First-principles data

Sc4CuAgAl2 (P4/mmm), -2% biaxial strain in the (001) plane / DFT-LDA / density of states within about 0.2 eV of the Fermi level 0.906 states/eV per atom / energy relative to the unstrained cell 3.588 meV/atom / mean in-plane stress, positive in tension -1.484 GPa
VPtSe2Te2 (P2/m) / DFT (PBE) / density of states within about 0.2 eV of the Fermi level 0.459 states/eV per atom / spin polarisation near the Fermi level 50.65 % / largest spin moment on one atom 1.388 μB
Ge2SiC (P3m1) / DFT-LDA (remark: doubtful) / density of states within about 0.2 eV of the Fermi level 0.169 states/eV per atom
trigonal TiNb2MoN4 (P3m1, No. 156), +1% biaxial strain in the (11-20) plane / optB88-vdW / density of states within about 0.2 eV of the Fermi level 0.398 states/eV per atom
L12 ZrIr3 (Pm-3m) / DFT-LDA / density of states within about 0.2 eV of the Fermi level 0.659 states/eV per atom / mean Fermi velocity 5.438 10⁵ m/s
cubic TiTaFe2 (Fm-3m, No. 225) / DFT (PBE) / density of states within about 0.2 eV of the Fermi level 0.774 states/eV per atom / mean Fermi velocity 3.523 10⁵ m/s / spin polarisation near the Fermi level 63.78 % / largest spin moment on one atom 0.653 μB
Mg2Co3Ni3C2 (P-4m2) / r2SCAN meta-GGA / density of states within about 0.2 eV of the Fermi level 0.592 states/eV per atom / energy relative to the Pmmm order 13.34 meV/atom
trigonal ScTaSe2Te2 (P3m1, No. 156) / DFT (PBE) / density of states within about 0.2 eV of the Fermi level 0.646 states/eV per atom
monoclinic PdNi3Sn4 (Pm, No. 6) / DFT (PBEsol) / density of states within about 0.2 eV of the Fermi level 0.285 states/eV per atom
monoclinic ordered In0.5Ga1.5NAs (Pm, No. 6), +1% uniaxial strain along [010] / WC / density of states within about 0.2 eV of the Fermi level 0.123 states/eV per atom / energy relative to the unstrained cell 0.570 meV/atom / uniaxial stress, positive in tension 0.947 GPa
TaNb2C3 (P-6m2) / DFT (PBEsol) / density of states within about 0.2 eV of the Fermi level 0.807 states/eV per atom
orthorhombic copper germanium selenide (Imm2, No. 44), +1% biaxial strain in the (001) plane, other dimensions held / WC / density of states within about 0.2 eV of the Fermi level 0.165 states/eV per atom
trigonal ordered BaHf0.5Zr0.5Te3 (P-3m1, No. 164) / RPBE / density of states within about 0.2 eV of the Fermi level 0.358 states/eV per atom
tetragonal Mg2Co3Pd3C2 (P-4m2, No. 115), on the lattice of Mg2Co3Ni3C2 / SCAN (remark: doubtful: a missing or small moment may come from starting with too little spin, or none) / density of states within about 0.2 eV of the Fermi level 0.425 states/eV per atom
orthorhombic ZrOHCl (Pmm2, No. 25), -1.6% biaxial strain in the (001) plane / SCAN / density of states within about 0.2 eV of the Fermi level 0.539 states/eV per atom / mean Fermi velocity 2.250 10⁵ m/s
hexagonal silicon disulfide (P6_3/mmc, No. 194) / DFT-LDA / density of states within about 0.2 eV of the Fermi level 0.163 states/eV per atom